MgGeO₃, (110)-cut slab, ca. 8 Å thick, outermost oxygen exchanged for sulfur | HISS | valence band maximum below the vacuum level 7.05 eV
orthorhombic RhZrAs (Pnma), (010) facet, t_film = 5.9 Å | r2SCAN+D3(BJ)+SOC | work function φ 4.17 eV
Sr2SbBr (I41/amd), (101) surface, 11.6 Å film | HSE12 | valence band maximum below the vacuum level 3.42 eV
trigonal Zr₃HfN₂ (P3̄m1) | rMS-RPBEl | average DOS within approximately ±0.4 eV of the Fermi level 0.714 states/eV per atom
tetragonal YSi₃ (I4/mmm), W dopant on an Y site (17-fold site), substitution level 1/8 | HSE06 | ΔE_sub 4.20 eV
WSnS4 (Pmmn) | LDA (remark: doubtful: it relaxed to a cell whose proportions differ from the given one's by over 8%) | average DOS within approximately ±0.4 eV of the Fermi level 0.362 states/eV per atom
monoclinic Pb₈Se₅S (C2/m) | r2SCAN | heat of formation -0.44 eV per atom
La9ScSn2 (P4/mmm) | r2SCAN+SOC | average DOS within approximately ±0.4 eV of the Fermi level 1.279 states/eV per atom
monoclinic NiCu₂Co₂ (C2/m) | EAM (force field) | bulk modulus B 157 GPa
hexagonal Au₃La (P6₃/mmc) | r2SCAN | lattice constant a 6.691 angstrom | ρ 13.34 g/cm³ | ⟨d_NN⟩ 2.979 angstrom | avg. distance from Au to its 12 NNs 3.173 angstrom
MgAgLa4HgSn (Pmmm) | OFR2 | calculated band gap E_g 0.00 eV
monoclinic AuKI₄ (P2₁/c), (001) facet, t_film = 20.3 Å | HSE06 | electron affinity 4.84 eV